Calculated properties

| Formula | Space group | Functional | Result |
|---|---|---|---|
| Ba$_3$MoN$_3$ | Cmcm | PET-OMat-S (machine-learned potential) | lowest optical phonon at the zone centre (negative if imaginary) 22.45 cm⁻¹ |
| SmSeF | P4/nmm | SevenNet-l3i5 (machine-learned potential) | lowest optical phonon at the zone centre (negative if imaginary) 75.55 cm⁻¹ |
| HfZrCo$_4$ | F$\bar{4}$3m | SevenNet-l3i5 (machine-learned potential) | lowest optical phonon at the zone centre (negative if imaginary) 102.9 cm⁻¹ |
| MgCdHg2Te4 | Pmm2 | PET-OMAD-S (machine-learned potential) | lowest optical phonon at the zone centre (negative if imaginary) 13.29 cm⁻¹ |
| FePtGa2 | P4/mmm | SevenNet-0 (machine-learned potential) | lowest optical phonon at the zone centre (negative if imaginary) 48.50 cm⁻¹ |
| Ni$_3$AuS | Pm$\bar{3}$m | SOGGA | lowest optical phonon at the zone centre (negative if imaginary) -132.4 cm⁻¹ |
| Li$_3$CuCl$_4$ | R3m | DFT-PBEsol | lowest optical phonon at the zone centre (negative if imaginary) 30.36 cm⁻¹; mean electronic relative permittivity 3.054; long-wavelength refractive index (mean over directions) 1.748 |
| LiMgPtAs | F$\bar{4}$3m | DFT-PBEsol | lowest optical phonon at the zone centre (negative if imaginary) 58.04 cm⁻¹ |
| InSiO3 | P-31m | DFT-PBEsol | lowest optical phonon at the zone centre (negative if imaginary) 67.44 cm⁻¹; mean electronic relative permittivity 3.840; long-wavelength refractive index (mean over directions) 1.960 |
| La$_4$N$_2$O$_3$ | C2/m | SevenNet-l3i5 (machine-learned potential) | lowest optical phonon at the zone centre (negative if imaginary) 57.94 cm⁻¹ |
| Nb$_8$Re | I4/mmm | GFN1-xTB (tight binding) | lowest optical phonon at the zone centre (negative if imaginary) 69.31 cm⁻¹ |
| Hf2SSe3 | Fmm2 | rVV10 | lowest optical phonon at the zone centre (negative if imaginary) 56.47 cm⁻¹ |
| VGeO$_4$ | I$\bar{4}$ | DFT-PBEsol | lowest optical phonon at the zone centre (negative if imaginary) 119.5 cm⁻¹ |
| C4Te6 | P21/c | rVV10 | lowest optical phonon at the zone centre (negative if imaginary) 27.05 cm⁻¹ |
| LuInSe2 | R-3m | DFT-PBEsol | lowest optical phonon at the zone centre (negative if imaginary) 47.88 cm⁻¹ |
| C18H16Cl2N4O2Te2 | P-1 | rVV10 | lowest optical phonon at the zone centre (negative if imaginary) 45.65 cm⁻¹ |